First-principles data

When a (10-10)-oriented film of As2Li3Y (about 11 Å thick (on the ordered crystal's own axes), with Na for the outermost Li) is calculated with vdW-DF-cx, the IP is 2.69 eV. We ran r2SCAN on a (11-20) film of MgYAu4Zn2 (about 9 Å thick, with Cu for the outermost Au) and found that its D(E) averaged from about 0.2 eV below to about 0.2 eV above EF is 0.395 states/eV per atom. We ran optB88-vdW on LaNa2STe3Y [Pm] and found that its mh* (harmonic average over directions) is 0.453 m_0. When Ga substituting for Sn in Be2Sn2P3As [C2] (1 in 8) is calculated with HSE06 (remark: doubtful: it includes the strain energy of another functional's geometry), the substitution energy is 0.23 eV.